Simulation summary

According to r2SCAN+rVV10, AlSiS [No. 166] has an elastic constant (C11) of 134 GPa, an elastic constant (C12) of 37.9 GPa, an elastic constant (C13) of 15.7 GPa, an elastic constant (C33) of 45.2 GPa, an elastic constant (C44) of 13.8 GPa and an elastic constant (C14) of -1.7 GPa.
At the r²SCAN level, RuRhPt<sub>6</sub> [No. 12] shows an elastic constant (C46) of -3.7 GPa.